Calculated properties

compound; symmetry; method; result
lanthanum yttrium gallium oxide (La₂YGaO); P4/mmm; r2SCAN; "interband ε2 (3 eV) 9.3; interband ε2 (5 eV) 7.1"
C₁₄H₁₄Cu₂I₂N₄; C2/c; r2SCAN+rVV10; volume 12 Å³ per atom
Ti₂CrCu intermetallic; P4/mmm; r2SCAN; "interband ε2 (0.5 eV) 44; interband ε2 (0.75 eV) 24; interband ε2 (1 eV) 17; interband ε2 (1.25 eV) 19; interband ε2 (1.5 eV) 21; interband ε2 (2 eV) 22"
Mg12InGa6; R-3; r2SCAN; resistivity times mean free path along worst axis 15.8 ×10⁻¹⁶ Ω m²